## reaction Cu(hfac)2(g) + 5 H2(g) + 8 O2(g) → Cu(s) + 10 CO2(g) + 12 HF(g), hfac: hexafluoroacetylacetonate
rev-vdW-DF2 results
remark: this method missed its lab check, putting depositions too far uphill
electronic energy of reaction: -39.52 eV
Gibbs free energy change at 200 °C for gaseous reactants and products each at 1 bar: -44.84 eV
Gibbs free energy change at 300 °C for gaseous reactants and products each at 1 bar: -46.06 eV
Gibbs free energy change at 400 °C for gaseous reactants and products each at 1 bar: -47.28 eV